Q: What does transition-state theory on PBEsol with r2SCAN+rVV10's prefactor give for one adsorbed Rh atom on an Ir(111) substrate (remark: the same calculation in r2SCAN+rVV10 missed its lab check on barriers)?
A: The rate per path of hopping in the easiest direction (25 °C) is 2e+08 s⁻¹, the rate per path of hopping in the easiest direction (100 °C) is 1.3e+09 s⁻¹, the rate per path of hopping in the easiest direction (250 °C) is 1.2e+10 s⁻¹ and the rate per path of hopping in the easiest direction (400 °C) is 3.8e+10 s⁻¹.